DFT results

At the PBE level, ordered AlP$_{0.75}$As$_{0.25}$ [No. 160] (uniaxial strain ε = -2% along [1$\bar{1}$00]) shows a harmonic average of the effective mass of holes over crystal directions of 0.335 m0, a total energy per atom referenced to zero strain of 3.283 meV/atom and a uniaxial normal stress (compression negative) of -2.391 GPa.
According to GW (G0W0@PBE), scandium orthoaluminate [No. 161] has a computed band-gap energy of 7.32 eV.
At the PBEsol level, double perovskite Ba2MgWO6 [Fm-3m] shows a lowest zone-center optical phonon frequency (negative if imaginary) of 117.6 cm^-1, an ε$_∞$ (isotropic average) of 4.610, a long-wavelength index of refraction (isotropic average) of 2.147 and a signed birefringence (n$_ε$ − n$_ω$) of 0.000.
At the PET-OMAD-S+D3(BJ) (machine-learned potential) level, In$_3$GaSe$_3$S [No. 156] shows a lowest zone-center optical phonon frequency (negative if imaginary) of 21.96 cm^-1.
At the rev-vdW-DF2 level, zinc-blende hafnium(IV) carbide [No. 216] (uniaxial strain ε = +1.2% along [111]) shows a computed band-gap energy of 0.19 eV.
At the PBEsol level, Ge2HfN4 [Pm] (+4.5% biaxial strain in the (010) plane) shows a m$_e$* of 0.27 m0.
According to GW (G0W0@PBEsol), ordered Hf$_{0.25}$Ti$_{0.75}$O$_2$ [No. 21] has a computed band-gap energy of 3.83 eV.
At the HSE06@PBE level, Mg$_3$Cd$_5$S$_7$Se [No. 156] (constrained to the Mg$_3$Zn$_5$S$_7$Se lattice) shows a computed direct gap E$_g$,dir of 2.472 eV.
At the PBEsol level, CsPbClI$_2$ [No. 47] shows a m$_e$* of 0.76 m0.
At the SevenNet-l3i5 (machine-learned potential) level, AuMn [No. 221] (remark: not the ground state; without LO-TO splitting) shows an ω$_{max}$(Γ) of 151 cm^-1.
According to PBE, Pb$_2$HfZrO$_6$ [No. 123] (remark: doubtful) has a m$_e$* of 0.27 m0.
According to PBEsol, BaCaRu$_2$O$_6$ [No. 121] has a V/N of 12.0 Å³ per atom.
According to PET-OMAD-S (machine-learned potential), In$_2$PbP$_2$ [No. 63] has a V/N of 24.0 Å³ per atom.
At the GW (G0W0@PBEsol) level, double perovskite Ba$_2$ZnMoO$_6$ shows a computed direct gap E$_g$,dir of 3.716 eV.
At the LDA level, tantalum(V) oxide [No. 65] ((010) in-plane biaxial strain of -1.5%, no out-of-plane cell relaxation) shows a harmonic average of the effective mass of holes over crystal directions of 1.957 m0 and a mean biaxial stress (tension positive) of -9.945 GPa.
At the PBEsol level, HfNb2TiO8 [Pm] (-1.2% uniaxial strain along [100]) shows a DOS within ~0.4 eV of E$_F$ of 0.459 states/eV per atom, a total energy per atom referenced to zero strain of 0.714 meV/atom and a uniaxial normal stress (compression negative) of -1.427 GPa.